Calculated properties

At the rev-vdW-DF2//r²SCAN+rVV10 level, the reaction Si3H8(g) → Si3H7* + H* (dissociative adsorption) at the two atoms of one dimer (bare Si and bare Si) on otherwise hydrogen-terminated Si(001)-2×1 surface (2.36 nm² surface cell) (remark: r2SCAN+rVV10 missed its lab check on barriers) shows an activation energy from the adsorbed state of 0.12 eV, a transition state energy E_TS referenced to the non-interacting reactants of -0.52 eV, a reverse barrier of 1.97 eV and an effective barrier (largest climb from any state to a later one along the reaction path) of 0.12 eV. At the ωB97M-V//r²SCAN+rVV10 with a CCSD(T) cluster correction level, the reaction O-H* + SiMe3Cl → O-SiMe3* + HCl (first ligand exchange) on OH-terminated α-cristobalite SiO2(101), 4.9 single SiOH/nm² (surface cell area 1.63 nm²) (remark: r2SCAN+rVV10 missed its lab check on barriers) shows an activation energy from the adsorbed state of 1.12 eV, a relative energy of the transition state (zero = separated reactants) of 0.56 eV, a reverse barrier height with respect to the products in their adsorbed state of 1.13 eV and an overall energy barrier including desorption (largest rise from any state to a later one) of 1.12 eV. At the HSE06-D3(BJ)//r²SCAN+rVV10 with a ωB97M-V cluster correction level, the etch step (*N)2(*NH)SiCl + H2O(g) → (*N)2(*NH)Si(OH) + HCl(g) (H2O replacing Cl) on Cl/NH-terminated β-Si3N4(0001) (6.0 Cl/nm², 6.0 NH/nm²) (1.50 nm² supercell) (remark: r2SCAN+rVV10 missed its lab check on barriers) shows an activation energy from the adsorbed state of 1.41 eV, a transition state energy E_TS referenced to the free reactants of 1.26 eV, an energy barrier for the back reaction from the adsorbed product complex of 1.72 eV and an overall energy barrier (largest increase from any state to a subsequent one, including desorption) of 1.41 eV. At the rev-vdW-DF2//r²SCAN+rVV10 level, the etch step (*Si)SiCl3 + Cl(g) → *Si• + SiCl4(g) (Cl• breaking the last Si-Si back bond; once the site has reacted with 2 Cl2) on Si0.5Ge0.5(100)(2×1) with one Cl per dimer atom (surface unit cell of 1.22 nm²) (remark: r2SCAN+rVV10 missed its lab check on barriers; includes the strain of a crowded layer; one random arrangement of the alloy; semilocal DFT tends to lower or remove radicals' barriers) shows an activation energy from the adsorbed state of 0.39 eV. At the HSE06-D3(BJ)//r²SCAN+rVV10 level, the reaction Si2H6 → SiH2(SiH3)* + H* on amorphous Al2O3 with 7.2 OH per nm² (1.11 nm² cell) (remark: r2SCAN+rVV10 missed its lab check on barriers; a lower path may exist; includes a surface proton's move; one patch of a glass that a learned potential made; the saddle may be that of another motion; the slab has a lower form) shows an activation barrier from the adsorbed state of 1.45 eV.